Within r2SCAN meta-GGA, Si at the Σ11 (332)[1-10] STGB in fcc Cu (on Cu sites, solute coverage 3.34 atoms/nm²) is found to have a minimum Si-Cu internuclear distance of 2.36 Å, a min. Si-Si interatomic distance, d_min of 2.53 Å, a Bader charge on the silicon solute of 0.14 e and a solute-induced expansion normal to the boundary (relative to the clean boundary) of -0.04 Å.

Within RPBE//rev-vdW-DF2, SiH2I2 adsorbed on the Br-precovered (6.5 nm⁻²), Si-terminated (112) surface of tetragonal MoSi2 (A = 1.24 nm²) (remark: the same calculation in rev-vdW-DF2 missed its lab check on clean surfaces; the surface itself rearranges; the layer has a lower arrangement that the search missed) is found to have a binding energy to the surface (negative if bound) of 0.28 eV and a ΔΔE_ads vs. clean surface (positive = weaker binding) of 0.10 eV.

Within HSE06 hybrid DFT, S on Si's site with added H near the interface of pseudomorphic Si0.75Ge0.25 on Si(001) (3.3 Å into the Si0.75Ge0.25 from interface 1) (remark: one site in one model; not checked against measurements) is found to have an energy required to remove the H atom to a free neutral atom at fixed defect charge +1 of 2.56 eV, an energy required to remove the H atom to a free neutral atom at fixed defect charge 0 of 2.42 eV, an energy released on binding a free H atom when EF lies at the top of the Si0.75Ge0.25 valence band of 2.34 eV, an energy cost of removing the bound H as a free atom with EF at mid-gap of Si0.75Ge0.25 of 2.56 eV and a H binding energy Eb (free-atom reference, positive if bound, EF at the Si0.75Ge0.25 CBM) of 2.42 eV.

Within LAK on r²SCAN geometries, an O atom (bonded to 3 In and 1 Ga; 3.21 Å from the defect) at an O vacancy (charge 0; the missing O was bonded to 2 In and 1 Ga; nearest metals Ga at 1.5 Å, In at 1.9 Å, In at 2.4 Å, In at 3.2 Å and Ga at 3.3 Å) in amorphous In-Ga oxide (In:Ga = 2:1) (remark: such values missed their lab check; a learned potential made the glass) is found to have a ¹⁷O quadrupole coupling constant (C_Q) of -1.50 MHz.

A Ga atom (bonded to 4 O; to 5 O without the defect; 2.72 Å from the defect) at an O vacancy holding one H (charge +1; as H on metal; the missing O was bonded to 2 In and 1 Ga; nearest metals In at 2.1 Å, In at 2.3 Å, Ga at 2.7 Å, Zn at 3.0 Å and Ga at 3.2 Å) in amorphous In-Ga-Zn-O (In:Ga:Zn = 2:1:3) was studied in r2SCAN meta-GGA (remark: not checked against measurements; a learned potential made the glass; includes a lasting rearrangement of the glass; without the cell's charged background, about 0.2 eV higher per unit of positive charge; with the core hole its sign may differ), where its initial-state Ga 1s core-level shift (CLS) from the mean Ga binding energy in the defect-free film equals 0.08 eV and its initial-state Ga 1s core-level binding energy shift relative to the same atom in the defect-free structure equals 0.21 eV.

the nitrogen adatom on the (110) face of molybdenum with a pre-existing adlayer of 2.3 2,4-pentanedionate ligands per nm² (1.75 nm² cell, acac: acetylacetonate) was studied in RPBE//rev-vdW-DF2 (remark: the same calculation in rev-vdW-DF2 missed its lab check on clean surfaces; the layer has a lower arrangement that the search missed; the clean surface's cell may differ in width), where its ΔΔE_ads vs. clean surface (positive = weaker binding) equals 0.12 eV.

cubic BaSnO3 (No. 221) (cubic perovskite, [111] uniaxial-stress tensile loading, transverse and shear stresses relaxed) was studied in r2SCAN meta-GGA (remark: past the first instability in r2SCAN), where its lateral strain ε_lat normal to the plane containing the load axis and [1-10] at 12.5% longitudinal tensile strain equals -2.3 %, its lateral strain ε_lat normal to the plane containing the load axis and [1-10] at 15% longitudinal tensile strain equals -2.6 %, its lateral strain ε_lat normal to the plane containing the load axis and [1-10] at 17.5% longitudinal tensile strain equals -2.9 %, its lateral strain ε_lat normal to the plane containing the load axis and [1-10] at 20% longitudinal tensile strain equals -3.2 %, its lateral strain ε_lat normal to the plane containing the load axis and [1-10] at 22.5% longitudinal tensile strain equals -3.4 % and its lateral strain ε_lat normal to the plane containing the load axis and [1-10] at 25% longitudinal tensile strain equals -3.6 %.

A Ga atom (bonded to 3 N at 1.92 to 1.95 Å and 1 S at 2.26 Å; bonded to the added S; 1.7 Å into the Al0.25Ga0.75N from the interface at the N face (000-1) of Al0.25Ga0.75N) at an N dangling bond (backed by two Ga and one Al) with S in place of the N (charge 0; 0.6 Å into the Al0.25Ga0.75N from the interface at the N face (000-1) of Al0.25Ga0.75N) in a stack of Al2O3/Al0.25Ga0.75N(0001) was studied in HSE06 ΔSCF (remark: atoms' shifts narrowly missed their lab check; one small model of the interface; the glass has partly ordered), where its Ga 2p BE shift (reference: mean line position inside defect-free Al0.25Ga0.75N) equals 0.26 eV.

Within r2SCAN meta-GGA, cubic Mo3Al (No. 223) (structure type Cr3Si, shear plane (001), shear direction [010], other σij = 0) is found to have a volume strain εV under 21% applied shear strain of 1.8 %, a volume strain εV under 24.5% applied shear strain of 2.5 %, a volume strain εV under 28% applied shear strain of 3.3 %, a volume strain εV under 31.5% applied shear strain of 4.0 %, a volume strain εV under 35% applied shear strain of 4.9 % and a volume strain εV under 38.5% applied shear strain of 5.9 %.

The ligand transfer F* + AlCl(CH3)2 → CH3* + AlFCl(CH3), which hands CH3 to a top Zr atom (originally bonded to 6 F; already with 1 CH3 in place of as many F) on ZrF4 (β polymorph), (100) surface (cell area 1.54 nm²) was studied in RPBE//r²SCAN+rVV10 (remark: r2SCAN+rVV10 missed its lab check on barriers; a barrierless path may exist; a higher saddle may lie on the way; a lower path may exist; the barrier may be largely the molecule's release from another site; the product has a lower form), where its overall energy barrier, desorption included (largest energy rise from any state to any later state) equals 1.53 eV.

Within HSE06 ΔSCF on r²SCAN+rVV10 geometries, a C atom (in C9H17N2Zr; bonded to 3 H and N; C-N 1.46 Å; one of 3 alike) of the adsorbed product of the step O-H* + ZrCp(NMe2)3 → O-Zr(C5H5)(NMe2)2* + HNMe2 on amorphous HfO2 bearing 6.7 OH groups per square nanometer (0.84 nm⁻² coverage) (remark: its lab check passed, but had no case like this; one small patch, and a learned potential made the glass; the product may have lower forms) is found to have a C 1s core ionization energy (relative to the vacuum level of the surface with no adsorbate, calibrated using one experimental peak) of 289.70 eV.

Within rev-vdW-DF2, CH2NCH2 adspecies on the Al termination of Ni2Al3(10-11) (remark: this method missed its lab check) is found to have a ΔE_form with CH4, NH3 and H2 gases as the energy reference of 1.25 eV.